DFT results

bare TiN(100), reaction [C6H6N]* + Co(CO)3(NO) → [C6H6N]Co(CO)2(NO)* + CO at a full inhibitor layer of aniline (bound by aniline → C6H6N* + ½ H2; 4.5 per nm²), 1.78 nm² cell, gas at 10 Pa; transition-state theory on r²SCAN+rVV10 (remark: not checked against measurements; a higher saddle may lie on the way; no saddle was found; the products lie above the transition state; with estimated vibrations); common logarithm of the net per-site reaction rate in s⁻¹ at 150 °C, competition from other reactions ignored: -26.8; common logarithm of the net per-site reaction rate in s⁻¹ at 250 °C, competition from other reactions ignored: -22.0; common logarithm of the net per-site reaction rate in s⁻¹ at 350 °C, competition from other reactions ignored: -18.8
hydroxylated m-HfO2(-111) (2.3 terminal OH/nm², 2.3 bridging OH/nm²), RuO4 adsorbed, in-plane cell area 1.31 nm²; transition-state theory on HSE06-D3(BJ)//r²SCAN+rVV10 (remark: not checked against measurements); Ea(molecular desorption, 250 °C) in the Arrhenius rate law: 1.08 eV; log10(k_des/s⁻¹) for molecular desorption at 150 °C: 4.9; log10(k_des/s⁻¹) for molecular desorption at 250 °C: 7.4; log10(k_des/s⁻¹) for molecular desorption at 350 °C: 9.1; log10(k_des/s⁻¹) for molecular desorption at 450 °C: 10.2
amorphous SiO2 with 4.1 OH/nm², reaction O-H* + CoCp(CO)2 → O-Co(CO)2* + CpH (CoCp(CO)2 = dicarbonyl(cyclopentadienyl)cobalt) at a full inhibitor layer of (dimethylamino)trimethylsilane (bound by SiMe3(NMe2) + H* → SiC3H9* + C2H7N; 2.8 per nm²), less one molecule per cell,, 1.45 nm² supercell, gas pressure 10 Pa; transition-state theory on optB88-vdW//r²SCAN+rVV10 (remark: not checked against measurements; one patch of a glass that a learned potential made; the slab has a lower form; with estimated vibrations); log10 of the first-order rate constant for reaction of the adsorbed species, in s⁻¹, at 250 °C: -7.3
bare W(110) surface, reaction C11H26NSi* + H2O → C11H27NSi + OH* at a full inhibitor layer of (dimethylamino)dimethyl(octyl)silane (bound by SiMe2(nOct)(NMe2) → SiC11H26N* + CH3*; 1.3 per nm²), in-plane cell area 1.48 nm²; r²SCAN+rVV10 (remark: crowded by its periodic images); Bader charge of the reacting Si atom at the transition state: 1.88 e; Bader charge of the reacting C atom at the transition state: -0.69 e; Bader charge of the reacting N atom at the transition state: -1.43 e; Bader charge of the reacting O atom at the transition state: -1.16 e; Bader charge of the reacting H atom at the transition state: 0.20 e
bare Ru(0001) surface, tris(acetylacetonato)ruthenium adsorbed on a full inhibitor layer of aniline (bound by aniline → C6H6N* + ½ H2; 1.9 per nm²), less one molecule per cell,, 1.57 nm² supercell, gas pressure 10 Pa; transition-state theory on optB88-vdW//r²SCAN+rVV10 (remark: not checked against measurements; with estimated vibrations); log10(equilibrium coverage) of the molecularly adsorbed species at 250 °C, as a fraction of sites and with reactions neglected: 0.0